DFT results

Crystal	Case	Functional	Remark	Result
reaction Ir(CH2CHCHCH2)Cp(g) + 9 NH3(g) → Ir(s) + 9 HCN(g) + 29/2 H2(g)	-	rev-vdW-DF2	this method missed its lab check, putting depositions too far uphill	electronic reaction energy ΔEr 17.49 eV; reaction free energy at 200 °C with each gas at 1 bar 5.54 eV; reaction free energy at 300 °C with each gas at 1 bar 3.74 eV; reaction free energy at 400 °C with each gas at 1 bar 1.90 eV
zinc-blende boron phosphide	Sb_P, charge state q = 0	r2SCAN + T-matrix	not checked against measurements	resonance frequency for phonon scattering 4.5 THz
Zn(iPr-amd)(C2H5) adsorbed on Co(0001)	iPr-amd: N,N'-diisopropylacetamidinate	rev-vdW-DF2	this method missed its lab check on binding energies	Gibbs adsorption energy within the harmonic approximation at 200 °C and 10 Pa -0.60 eV; Gibbs adsorption energy within the harmonic approximation at 300 °C and 10 Pa -0.26 eV; Gibbs adsorption energy within the harmonic approximation at 400 °C and 10 Pa 0.07 eV
the gas-phase reaction SiH3(OCH2CF3) → SiH2 + CF3CH2OH	-	PBE0-D3(BJ)	-	absolute wavenumber of the transition state's imaginary normal mode 1498 1/cm; internuclear distance of the partially broken Si-H bond in the activated complex 1.635 angstrom; internuclear distance of the partially broken Si-O bond in the activated complex 1.905 angstrom; r‡(O···H), forming 1.249 angstrom
dissociation of MoF6* into MoF5* and F* on the Si-terminated (112) surface of tetragonal MoSi2 precovered with 16.9 Si/nm²	simulation cell of 1.24 nm² in the surface plane	rev-vdW-DF2	this method missed its lab check on clean surfaces' barriers; the layer has a lower arrangement that the search missed; the surface itself rearranges; counts from the reactant's rearranged layer; only an estimate, as no saddle converged; the clean surface's value is doubtful; further bonds break past the saddle	ΔΔE_TS (covered − clean, each vs. gas phase) -0.05 eV
the gas-phase dissociation Te(iPr)⁺ → Te + iPr⁺	-	ωB97M-V//ωB97X-D3(BJ)	not checked against measurements	0 K dissociation energy 1.19 eV
Si(111), with one H on each top Si atom	etch step (*Si)SiF3 + H2O(g) → *SiH + SiF3(OH)(g) (H2O breaking the last Si-Si back bond; once the site has reacted with 2 HF), 1.15 nm² cell	r2SCAN+rVV10	-	bond distance of the new Si–H bond in the final state 1.47 angstrom
gaseous 1,4-di-tert-butyl-1,4-diazabutadiene (tBu-dad)	C atom (bonded to N and 3 C; one of 2 alike), isolated molecular species	RPBE ΔSCF on r2SCAN+rVV10 geometries	-	vacuum-referenced C 1s core-level binding energy calibrated against one experimental peak 291.20 eV; C 1s core-level shift with respect to C bound to 4 H atoms in gaseous CH4 0.36 eV